r2SCAN gives the point defect P$_\text{S}$ (site 3 of 3) in AgCsTeS$_3$ in P2$_1$/c, No. 14 (sublattice concentration 1/12) an a of 7.829 Å, a lattice parameter b of 11.06 Å, a c-axis length of 8.859 Å, an average distance from the dopant site to its 3 nearest neighbors of 2.451 Å and a lattice volume change on a per-atom basis of 0.719 %.

r2SCAN+rVV10 gives Ge substituting for Ga in CrGaF4 in C2/c (1 in 6) a net spin magnetization integrated over the cell of 19 μ_B and a largest local magnetic moment (spin contribution) of 2.722 μ_B.

HSE06 gives a neutral O vacancy (next to 2 Ti) in Ba3Ti2PbO9 in P-3m1 (30-atom cell, from the pure elements) (remark: doubtful: it includes the strain energy of another functional's geometry) a defect formation energy of 1.57 eV.

AM05 predicts that a neutral H interstitial in MgZn6O7 in R3 (28-atom cell, from the pure elements) (remark: doubtful: it includes the strain energy of another functional's geometry) has a defect formation energy of 1.32 eV.

PBEsol gives a (11$\bar{2}$0) slab of ZnAgPt$_2$Sc$_4$ in R$\bar{3}$m, No. 166 (film thickness 11.6 Å) a surface energy per unit area of 1.31 J m-2.

r2SCAN gives the neutral point defect V$_\text{Y}$ in Ni$_2$Fe$_3$Y in P6/mmm, No. 191 (36-site supercell) a mean outward relaxation of the nearest neighbours around the defect of -0.346 Å and a max. displacement of host atoms of 0.346 Å.

r2SCAN gives the point defect Al$_\text{Zn}$ in antiperovskite ZnNi$_3$C (sublattice concentration 1/8) a ΔE$_{sub}$ of -0.89 eV.

HSE06 predicts that the point defect Ba$_\text{Mg}$ (12-fold site) in anticotunnite Mg$_2$Si (sublattice concentration 1/16) has a ΔE$_{sub}$ of 0.87 eV.